| crystal | symmetry | method | result |
|---|---|---|---|
| FeP<sub>3</sub>O<sub>9</sub> | P2<sub>1</sub>2<sub>1</sub>2<sub>1</sub> | r2SCAN+U shifted to the HSE06 gap | energy at which direct absorption first reaches 1 per micrometre 4.45 eV; computed absorption onset energy minus bandgap 0.03 eV; energy at which direct absorption first reaches 10 per micrometre 4.55 eV; linear absorption coefficient (direct transitions, 589 nm) 0.00 per μm; maximum theoretical PV efficiency for a 0.5-micrometer-thick absorber (direct absorption only) 0.0 % |
| Ti<sub>8</sub>ON<sub>7</sub> | Fm-3m | DFT (r2SCAN) | Ti 3d contribution to N(E<sub>F</sub>) in states per eV per Ti atom 0.68; O 2p contribution to N(E<sub>F</sub>) in states per eV per O atom 0.058; N 2p contribution to N(E<sub>F</sub>) in states per eV per N atom 0.089 |
| Mn<sub>4</sub>O<sub>7</sub>F | Pc | hybrid DFT (HSE06) | computed VBM–CBM gap 0.26 eV |
| Rb<sub>3</sub>CoO<sub>4</sub> | Imm2 | r2SCAN + SOC | hole-band spin splitting 0.00 meV; conduction-band spin splitting Δ<sub>c</sub> 1 meV |
| Sc3CoSi2 | Pnma | hybrid DFT (HSE06) | maximum absolute local magnetic moment on Co (atomic-sphere integration) 1.47 Bohr magnetons; maximum absolute local magnetic moment on Sc (atomic-sphere integration) 0.22 Bohr magnetons |
| ZrTa<sub>2</sub>AlC<sub>2</sub> | P6<sub>3</sub>/mmc | DFT (r2SCAN) | real part of the dielectric constant at a wavelength of 633 nm 2.9; ε″(633 nm) 20 |
| Fe<sub>3</sub>Co<sub>4</sub>Ir | P4/mmm | DFT (r2SCAN) | absorption cross section per particle volume (C<sub>abs</sub>/V) for a small sphere immersed in water, 400 to 700 nm 13 μm²/μm³; absorption cross section per particle volume (C<sub>abs</sub>/V) for a small sphere immersed in water, 700 to 1350 nm 5.1 μm²/μm³ |
| Na<sub>3</sub>Ag<sub>3</sub>CuF<sub>8</sub> | C2/m | DFT (r2SCAN) | mean atomic volume 14.0 Å^3/atom |
| Na<sub>2</sub>SiAs<sub>2</sub> | Ibam | hybrid DFT (HSE06) | computed smallest direct gap 1.64 eV; computed band gap with SOC 1.29 eV |
| YGaO<sub>3</sub> | C2/c | DFT (r2SCAN) | Pugh's ductility index (B/G) 2.56; v<sub>l</sub> 6.05 km/s; sound velocity v<sub>T</sub> (shear mode) 3.07 km/s; average speed of sound 3.44 km/s; Debye temperature θ<sub>D</sub> 432 K; minimum lattice thermal conductivity κ<sub>min</sub> 1.2 W/(m K) |
| K<sub>3</sub>Cu(CN)<sub>4</sub> | R3c | DFT (r2SCAN) | number of electrons in occupied 2p states per N atom 3.7; occupied N 2p band centre relative to the VBM -3.30 eV |
| Ba3ScTe5 | P63/mcm | r2SCAN+rVV10 | interband contribution to ε<sub>2</sub> at 0.5 eV 1.0; interband contribution to ε<sub>2</sub> at 0.75 eV 0.54; interband contribution to ε<sub>2</sub> at 1 eV 1.4; interband contribution to ε<sub>2</sub> at 1.25 eV 1.9; interband contribution to ε<sub>2</sub> at 1.5 eV 0.97; interband contribution to ε<sub>2</sub> at 2 eV 1.6 |